Simulation summary

[PET-OMAD-S (machine-learned potential)] RhAuCu2 (space group P4/mmm), (110) surface, 7.8 Å film: surface energy = 1.8 J/m2
[r2SCAN+rVV10] ZrNiGe (010) (space group Pnma), 7.7 Å slab: surface energy = 2.5 J/m2
[DFT-HSE06] MgCdZnTe3 (010) (space group Imm2), 6.7 Å slab: surface energy = 0.3 J/m2
[SevenNet-l3i5+D3(BJ) (machine-learned potential)] Ca4AuAgN2 (010) (space group Amm2), 7.0 Å slab: surface energy = 1.1 J/m2
[DFT-PBEsol] LaYAg2 (110) (space group P4/mmm), 10.3 Å slab: surface energy = 0.9 J/m2
[DFT-r2SCAN] Zr6In2N (space group Fm-3m), (111) surface, 15.4 Å film: surface energy = 1.7 J/m2
[vdW-DF] iron metagermanate clinopyroxene (001), 10.0 Å slab (remark: doubtful: it includes the strain energy of another functional's geometry): surface energy = 1.1 J/m2
[PET-OMAD-S (machine-learned potential)] Sc2GeTe (11-20) (space group R3m), 4.0 Å slab: surface energy = 1.1 J/m2